DFT results

We ran r²SCAN on a near-interface Si vacancy in SiO2/Si(110) (1.0 Å into the Si from interface 1, at a site bonded to 1 O + 3 Si) (remark: one site in one model; one charge is only metastable; includes a wider rearrangement of the stack; the same calculation in HSE06 missed its lab check) and found that its E(+1/0) − EV, with EV of Si is -0.02 eV, its E(0/-1) − EV, with EV of Si is 0.79 eV and its E(-1/-2) − EV, with EV of Si is 1.19 eV.

When an N vacancy near the interface of Si4O5N2 on Si(001) (2.1 Å into the amorphous Si4O5N2 from interface 1, at a site bonded to 3 Si) is calculated with r²SCAN (remark: one site in one model; the defect moves or rebonds away from this site; not converged with the cell's size; the same calculation in HSE06 missed its lab check), the E(+1/0) − EV, with EV of Si is 0.40 eV.

We ran HSE on an O-vacancy center plus extra F in the near-interface region of the Al2O3/Si(001) structure (0.2 Å into the amorphous Al2O3 from interface 1, the upper (001) face of Si against Al2O3) (remark: one site in one model; a metastable level; this method missed its lab check) and found that its E(+1/0) − EV, with EV of Si is 1.08 eV and its E(0/-1) − EV, with EV of Si is 0.39 eV.

When interstitial hydrogen near the interfaces of a HfO2/SiO2 bilayer dielectric on Si(110) (1.7 Å into the amorphous HfO2 from interface 3, the second interface of SiO2 with HfO2, bonded to 1 O at charge +1, bonded to 2 Hf at charge -1) is calculated with HISS (remark: one site in one model; one charge is only metastable; the same calculation in HSE06 missed its lab check), the E(+1/0) − EV, with EV of Si is 3.83 eV, the E(+1/-1) − EV, with EV of Si is 1.70 eV and the E(0/-1) − EV, with EV of Si is -0.44 eV.

When a near-interface Si vacancy in Si3N4/Si(001) (9.3 Å into the Si from interface 2, at a site bonded to 4 Si) is calculated with r²SCAN (remark: one site in one model; a nearby site is lower; a lower state of another sort isn't counted; the defect moves or rebonds away from this site; the same calculation in HSE06 missed its lab check), the E(0/-1) − EV, with EV of Si is 0.48 eV and the E(-1/-2) − EV, with EV of Si is 0.70 eV.

When an O vacancy near the interface of Hf0.5Zr0.5O2/SiO2 on Si(001) (0.4 Å into the amorphous SiO2 from interface 3, the second interface of SiO2 with Hf0.5Zr0.5O2, at a site bonded to 1 Hf + 1 Si + 1 Zr) is calculated with HSE (remark: one site in one model; one charge is only metastable; not converged with the cell's size; this method missed its lab check), the E(+1/0) − EV, with EV of Si is -1.23 eV, the trap level depth Ec − Et for the +1/0 transition, relative to Ec of silicon is 2.36 eV, the (+1/0) charge transition level above the a-Hf0.5Zr0.5O2 VBM is 2.06 eV, the CTL (+1/0) depth below the a-Hf0.5Zr0.5O2 CBM is 3.25 eV, the (+1/0) charge transition level above the a-SiO2 VBM is 2.62 eV and the CTL (+1/0) depth below the a-SiO2 CBM is 4.85 eV.